r²SCAN+U predicts that CoGeIrO6 (P-31c) has a distance to the next valence band of its spin of 0.04 eV.